Computed values

Calculations on a substitutional Bi impurity at the Al site in CsCl-type AlRh (1 out of 16) with r²SCAN yield a substitutional energy of 5.07 eV.
With HSE, we obtain for the Mg_Ga defect (site 1 of 3) in GaAlAsSb [Cm] (1 out of 9) a theoretical HOMO-LUMO energy gap ΔEHL of 0.000 eV.
With SOGGA11, we obtain for the Li_Au defect (site 1 of 3) in Ca2MgAu4Ga3 [P-4m2] (1 out of 16) a near-Fermi-level density of states (DOS, window half-width ≈ 0.4 eV) of 0.471 states/eV per atom.
Calculations on a neutral La vacancy (site 1 of 2) in La6NSe3S2 [C2/m] (36-atom cell) with r²SCAN yield a near-Fermi-level density of states (DOS, window half-width ≈ 0.4 eV) of 0.413 states/eV per atom.